Computed values

compound, space group, system, method, remark, result, expt.
CoCu3, Pm-3m, spins up-up-down-down, WC, -, largest local spin magnetic moment μ_spin 1.329 μB; relative energy vs. the run started with all spins parallel 28.07 meV per Co atom, -
Ag₂SiTe₃, Imm2, -0.75% [100] uniaxial strain, HSEsol, -, computed band gap 0.00 eV, -
WMoS3Te, -, "sheet, +1.6% biaxial strain in its plane", Stillinger-Weber (force field), -, E_strained − E_unstrained 5.886 meV per atom; average in-plane stress (tensile positive) 1.878 N/m, -
Cd₃Al₂P₄, C2/c, -, DFT (r2SCAN), -, harmonic average of the effective mass of holes over crystal directions 0.293 mₑ; modulus of rigidity (Hill average) 28.54 GPa; VRH-averaged elastic modulus E 72.11 GPa; Poisson's ratio (Hill) 0.264; longitudinal wave speed c_L in a polycrystal 4.535 km s⁻¹, -
C₂H₃N, P2₁/c, -, DFT (LDA), -, lowest zone-center optical phonon frequency (negative if imaginary) 92.25 cm⁻¹, -
Zr₆C₂O, P4₂/mnm, -, hybrid DFT (HSE06), -, heat of formation -1.13 eV/atom, -
Mg₄IrCu₃, P4/mmm, -, DFT (LDA), doubtful: it includes the strain energy of another functional's geometry, heat of formation -0.13 eV/atom, -
RhPdAs, P4/nmm, -, hybrid DFT (HSE06), -, cell volume per atom 15.3 Å³/atom, -
Fe₃Pt₄Al, Pmmm, -, PET-OMat-S (machine-learned potential), -, heat of formation -0.42 eV/atom, -
Ga₃B₂As₅, Imm2, -, hybrid DFT (HSE06), -, cell length a 3.720 angstrom; unit cell dimension b 18.64 angstrom; unit cell dimension c 5.399 angstrom; density 5.369 g/cm³; nearest-neighbor distance averaged over all atoms 2.203 angstrom, -
stannite Cu₂CdSnS₄, -, "+1% strain along the [110] axis, no transverse cell relaxation", hybrid DFT (HSE06), -, computed minimum direct band gap 1.205 eV; E_strained − E_unstrained 0.686 meV per atom; σ_uniaxial (tensile > 0) 1.133 GPa, "unstrained Cu2CdSnS4 (stannite, I-42m): band gap 1.29 eV (direct)"
Li₂GeF₆, R3, -, DFT-PBEsol, -, computed band gap 6.31 eV, -